Calculated properties

Nb8Ir (I4/mmm), (100) surface, 4.8 Å film by vdW-DF2 => electron work function 3.42 eV
Zr$_2$Pd$_9$Zn (P4/mmm, #123), point defect Sc$_{\mathrm{Zr}}$, 1 in 4 by hybrid DFT (HSE06) => average DOS within approximately ±0.4 eV of the Fermi level 0.333 states/eV per atom
Mg$_3$CdSn$_2$O$_8$ (C2/m, #12), point defect Sb$_{\mathrm{Sn}}$, 1 in 4 by hybrid DFT (HSE06) => calculated widest DOS gap near the Fermi level E$_F$ 2.296 eV, calculated occupied-unoccupied gap 0.000 eV
AcCd$_2$BiO$_6$ (R3, #146), point defect Ag$_{\mathrm{Cd}}$ (site 2 of 2), 1 in 6 by RS-DDH => calculated widest DOS gap near the Fermi level E$_F$ 1.873 eV, calculated occupied-unoccupied gap 1.461 eV, total spin magnetic moment of the cell 1 μ_B, max. atomic spin moment m$_s$ 0.438 μ_B
Sc$_4$AgZn$_2$Al (R$\bar{3}$m, #166), neutral point defect Sc$_{\mathrm{Al}}$, 32-atom cell by hybrid DFT (HSE06) => average DOS within approximately ±0.4 eV of the Fermi level 0.602 states/eV per atom
Ge$_6$TeSe$_5$ (Cm, #8), (010) surface, 17.8 Å film by DFT (PBEsol) => electron affinity 4.22 eV
Mg3La4Co2 (P2/m), (110) surface, 13.2 Å film by DFT (r2SCAN) => electron work function 2.77 eV
MoSi$_2$O$_6$ (C2/c, #15), neutral point defect Si$_{\mathrm{Mo}}$, 36-atom cell by DFT (r2SCAN) => average DOS within approximately ±0.4 eV of the Fermi level 0.184 states/eV per atom